[transition-state theory on optB88-vdW//r²SCAN+rVV10] amorphous SiO2 with 4.1 OH per 100 Å² of surface, reaction [C2H3O2]* + Ru(tmm)(CO)3 → [C2H3O2]Ru(tmm)(CO)2* + CO (Ru(tmm)(CO)3 = tricarbonyl(trimethylenemethane)ruthenium) at a full inhibitor layer of acetic acid (bound by AcOH + OH* → C2H3O2* + H2O; 3.4 per nm²), less one molecule per cell,, at a gas pressure of 10 Pa, in a 1.45 nm² simulation cell (remark: not checked against measurements; an unconfirmed saddle; one patch of a glass that a learned potential made; the slab has a lower form; with estimated vibrations): log10 of the rate constant from the adsorbed state in s⁻¹ at 250 °C = -4.9